Calculated properties

Compound  Case  Method  Remark  Thermodynamic transition level ε(0/-1) referenced to the valence band maximum of monoclinic HfO2 [eV]
O vacancy near the monoclinic-HfO2(001)/amorphous-SiO2 interface  d = 0.2 Å from interface 1 into m-HfO2  DFT (r2SCAN)  one site in one model; the same calculation in HSE06 missed its lab check  4.47